First-principles data

Q: What does DFT-PBEsol give for CaLa$_2$HfZn$_4$ intermetallic in R$\bar{3}$m, no. 166 (+2% [0001] uniaxial strain)?
A: The mean transverse strain is -0.481 %.

Q: What does DFT-PBE give for YAgOSe in R3m?
A: The density of states within about 0.2 eV of the Fermi level is 0.015 states/eV per atom.

Task: estimate the DFT-PBE result for tetragonal cesium superoxide in I4/mmm, no. 139 (at p = 2 GPa).
Answer: change in volume -8.542 %

Q: What does r2SCAN+rVV10 give for FeCo$_2$Ni intermetallic in C2/m, no. 12?
A: The volume is 10.9 Å³ per atom.

Q: What does PBE+D3(BJ) give for CuGaBr4 in C2/m (remark: doubtful)?
A: The hole mass (harmonic mean over directions) is 1.531 m_e.

Task: estimate the GLLB-SC result for gallium aluminum arsenide (Ga$_2$AlAs$_3$) in Imm2, no. 44 (+0.8% [010] uniaxial strain).
Answer: hole mass (harmonic mean over directions) 0.149 m_e

Q: What does DFT-PBEsol give for scandium gallium aluminum nitride (Sc$_2$GaAlN$_4$) in P3m1, no. 156?
A: The hole mass (harmonic mean over directions) is 3.184 m_e.

Q: What does MEAM (force field) give for FeCoMn$_2$ intermetallic in F$\bar{4}$3m, no. 216 ((111)-plane biaxial strain: +1%)?
A: The volume is 11.9 Å³ per atom.

Task: estimate the DFT-HSE06 result for lithium vanadium chromium oxide (Li$_2$VCrO$_4$) in C2/m, no. 12.
Answer: largest spin moment on one atom 2.825 μB

Task: estimate the DFT-r2SCAN result for fluorite-type cobalt disilicide (+1% [111] uniaxial strain) (remark: without LO-TO splitting).
Answer: highest zone-center phonon 347 cm⁻¹

Task: estimate the PET-OMat-S (machine-learned potential) result for cadmium copper oxide (CdCu$_3$O$_4$) in Cm, no. 8.
Answer: shear modulus (Hill average) 16.48 GPa, Young's modulus (Hill average) 47.10 GPa, Poisson's ratio (Hill average) 0.429, longitudinal speed of sound in a polycrystal 4.712 km/s, transverse speed of sound in a polycrystal 1.660 km/s and elastic Debye temperature 240.5 K

Q: What does PBE0@PBE give for GaAl4P5 in Cm (-1% biaxial strain in the (001) plane)?
A: The computed smallest direct gap is 3.502 eV.